Computed values

[ωB97M-V//r²SCAN+rVV10] methylated amorphous SiO2 (a model of SiOCH), with 2.8 Si-CH3 and 1.4 OH per nm², reaction O-H* + TiI4 → O-TiI3* + HI, 1.45 nm² cell (remark: not checked against measurements; one patch of a glass that a learned potential made; the slab may have a lower form): final-state energy with products adsorbed, relative to reactants at infinite separation = -0.93 eV, ΔE_rxn (separated reactants → separated products) = -0.68 eV, energy required to desorb the gaseous product = 0.26 eV
[r²SCAN+rVV10//rev-vdW-DF2] the reaction cyclo[CH2CH2CH2CH2CH]* → cyclo[CH2CH2CH2CHCH]* + H* on Ru(10-15) (remark: not checked against measurements): ΔE of reaction with adsorbates at infinite separation = -0.62 eV